Computed values

1. Rb2PuI2Cl4 in C2/m: r2SCAN+rVV10 shifted to the HSE06 gap long-wavelength refractive index 1.87, electronic dielectric constant 3.50, refractive index at 589 nm 2.06, optical anisotropy Δn in the long-wavelength limit 0.153, birefringence at 589 nm 0.316, direct absorption onset at α = 1 μm⁻¹ 2.06 eV
2. Fr₂KAl₃F₁₂ in R3̄m: r2SCAN shifted to the HSE06 gap long-wavelength refractive index 1.45, electronic dielectric constant 2.12, refractive index at 589 nm 1.46, optical anisotropy Δn in the long-wavelength limit 0.003, birefringence at 589 nm 0.003, V-number 110
3. KNd(SO₄)₂·H₂O in P2₁/c: r2SCAN shifted to the HSE06 gap long-wavelength refractive index 1.60, electronic dielectric constant 2.57, refractive index at 589 nm 1.61, optical anisotropy Δn in the long-wavelength limit 0.038, birefringence at 589 nm 0.040, V-number 73; vs lab value: refractive index 1.58 (single crystal, at 591 nm, middle principal value, 298 K)
4. CeGaSbO₆ in P3̄1c: r2SCAN shifted to the HSE06 gap long-wavelength refractive index 2.06, electronic dielectric constant 4.24, refractive index at 589 nm 2.13, optical anisotropy Δn in the long-wavelength limit 0.020, birefringence at 589 nm 0.031, V-number 18
5. Na₃Sr₃BiSb₂ in P6̄2m: r2SCAN+rVV10 shifted to the HSE06 gap long-wavelength refractive index 2.96, electronic dielectric constant 8.79, refractive index at 589 nm 3.84, optical anisotropy Δn in the long-wavelength limit 0.017, birefringence at 589 nm 0.192, direct absorption onset at α = 1 μm⁻¹ 1.54 eV
6. Rb2MgSn in Cmcm: r2SCAN shifted to the HSE06 gap long-wavelength refractive index 3.26, electronic dielectric constant 10.6, refractive index at 589 nm 3.26, optical anisotropy Δn in the long-wavelength limit 0.615, birefringence at 589 nm 1.685, direct absorption onset at α = 1 μm⁻¹ 0.85 eV
7. C13H11FeNO in P-1: r2SCAN+rVV10 shifted to the HSE06 gap long-wavelength refractive index 1.80, electronic dielectric constant 3.24, refractive index at 589 nm 1.84, optical anisotropy Δn in the long-wavelength limit 0.124, birefringence at 589 nm 0.150, V-number 30
8. KMg₄Bi₃ in P4/mmm: r2SCAN shifted to the HSE06 gap with spin–orbit coupling long-wavelength refractive index 3.42, electronic dielectric constant 11.7, refractive index at 589 nm 3.96, optical anisotropy Δn in the long-wavelength limit 0.132, birefringence at 589 nm 0.093, direct absorption onset at α = 1 μm⁻¹ 0.74 eV
9. FrRb2Au3 in P4/mmm: r2SCAN shifted to the HSE06 gap with spin–orbit coupling long-wavelength refractive index 2.55, electronic dielectric constant 6.48, refractive index at 589 nm 3.18, optical anisotropy Δn in the long-wavelength limit 0.055, birefringence at 589 nm 0.023, direct absorption onset at α = 1 μm⁻¹ 1.66 eV
10. KTl₃In₂Br₆ in C2/m: r2SCAN+rVV10 shifted to the HSE06 gap long-wavelength refractive index 2.19, electronic dielectric constant 4.77, refractive index at 589 nm 2.35, optical anisotropy Δn in the long-wavelength limit 0.005, birefringence at 589 nm 0.010, direct absorption onset at α = 1 μm⁻¹ 2.63 eV
11. Rb₂AgAuCl₆ in I4/mmm: r2SCAN+rVV10 shifted to the HSE06 gap long-wavelength refractive index 2.92, electronic dielectric constant 8.51, optical anisotropy Δn in the long-wavelength limit 1.240, birefringence at 589 nm 1.145, direct absorption onset at α = 1 μm⁻¹ 0.98 eV, calculated absorption edge offset above E_g 0.15 eV
12. Rb5CrCl8 in Cmmm: r2SCAN+U+rVV10 shifted to the HSE06 gap long-wavelength refractive index 1.54, electronic dielectric constant 2.37, refractive index at 589 nm 1.56, optical anisotropy Δn in the long-wavelength limit 0.009, birefringence at 589 nm 0.010, V-number 35
13. W₃MoTe₄Se₄ in P6̄m2: r2SCAN+rVV10 shifted to the HSE06 gap long-wavelength refractive index 3.76, electronic dielectric constant 14.1, refractive index at 589 nm 4.35, optical anisotropy Δn in the long-wavelength limit 0.767, birefringence at 589 nm 0.976, direct absorption onset at α = 1 μm⁻¹ 1.49 eV
14. C₉H₇N₇ in Pc: r2SCAN+rVV10 shifted to the HSE06 gap long-wavelength refractive index 1.87, electronic dielectric constant 3.49, refractive index at 589 nm 1.93, optical anisotropy Δn in the long-wavelength limit 0.452, birefringence at 589 nm 0.515, V-number 18
15. Cs3BiSe3 in P213: r2SCAN+rVV10 shifted to the HSE06 gap long-wavelength refractive index 2.13, electronic dielectric constant 4.56, refractive index at 589 nm 2.30, V-number 6.7, direct absorption onset at α = 1 μm⁻¹ 2.84 eV, calculated absorption edge offset above E_g 0.00 eV
16. AmIF in P4/nmm: r2SCAN+rVV10 shifted to the HSE06 gap long-wavelength refractive index 2.15, electronic dielectric constant 4.61, refractive index at 589 nm 2.27, optical anisotropy Δn in the long-wavelength limit 0.103, birefringence at 589 nm 0.119, direct absorption onset at α = 1 μm⁻¹ 2.85 eV